Simulation summary

r2SCAN+rVV10 gives the etch step (*O)SiF3 + HCl(g) → *OH + SiClF3(g) (HCl breaking the last Si-O back bond; once the site has reacted with 2 HF) on amorphous SiO2 with 1.4 free OH per nm² (at the Si that starts bonded to F at 1.56, F at 1.57, F at 1.58 and O at 1.59 Å, whose 1.59 Å bond breaks, 1.45 nm² cell) (remark: one patch of a glass that a learned potential made; one site of one small amorphous model; the surface is metastable, as it has a lower form) a highest occupied energy level of the slab relative to vacuum after the reaction step and removal of any gaseous product of -7.61 eV, a lowest unoccupied energy level of the slab relative to vacuum after the reaction step and removal of any gaseous product of -1.96 eV and a change in perpendicular dipole moment per cell from the starting surface to the end of the step (positive towards the vacuum, any evolved gas removed) of 0.28 e Å.
r2SCAN on HSE06 geometries gives a Hg-for-Hf substitution in monoclinic hafnium dioxide (space group P2₁/c) (charge -1, spin 1/2, about C1 symmetry, nucleus: O with 3 Hf at 2.14 to 2.21 Å and 1 Hg at 2.21 Å, 4.36 Å from the atom with the most spin) (remark: in a test radical the isotropic part was over 25% off the all-electron value) an isotropic hyperfine interaction with the oxygen-17 nucleus of -33.8 MHz and a ¹⁷O anisotropic HFCC A_aniso (A∥ = A_iso + 2A_aniso) of -17.8 MHz.